amorphous HfO2 with 6.7 F per nm², F atom (bonded to Xe, and to Hf of the surface) of intact adsorbed XeF2, coverage 0.84 per nm²
functional: r²SCAN ΔSCF on r²SCAN+rVV10 geometries
remark: its lab check passed, but had no case like this; one small patch, and a learned potential made the glass; the surface is metastable, as it has a lower form; at best metastable, as a reacted form is lower; less sure, as electrons probably drifted into a level that the hole pulls down
BE(F 1s) relative to E_vac of the surface prior to adsorption (single-line experimental calibration): 691.72 eV